Task: estimate the HSE06 result for Pt on Si's site near the interface of SiO2 on Si0.75Ge0.25(001) strained to Si (3.4 Å into the Si0.75Ge0.25 from interface 1) (remark: one site in one model).
Answer: thermodynamic charge transition level ε(0/-1) referenced to the Si0.75Ge0.25 valence band maximum 0.57 eV